Computed values

With r²SCAN on HSE06 geometries, we obtain for the (Si_B–Hᵢ) defect complex in c-boron nitride (charge +1, spin 1/2, about C3v symmetry, nucleus: B with 4 N at 1.53 to 1.60 Å and 1 H at 1.60 Å, 1.6 Å from the atom with the most spin, mean of 3 alike) (remark: this charge is never the stable one) a ¹¹B quadrupolar coupling constant C_Q of -0.61 MHz and a local spin population from Voronoi analysis of 0.001 electrons.